Calculated properties

an O vacancy near the interface of amorphous La2O3 on amorphous HfO2, 5.8 Å into the amorphous La2O3 from interface 2, at a site bonded to 4 La, Fermi level at the VBM of amorphous La2O3, against O2 molecules by HISS (remark: one site in one model; includes a wider rearrangement of the stack; not converged with the cell's size; not checked against measurements) => formation energy, charge state 0 6.38 eV
atomic O coadsorbed with Cp on Ir(111) (Cp preadsorbed at 1.2 per nm²), lateral cell area: 1.61 nm² by rev-vdW-DF2 (remark: this method missed its lab check on clean surfaces) => formation energy w.r.t. H₂O(g) + H₂(g) 0.48 eV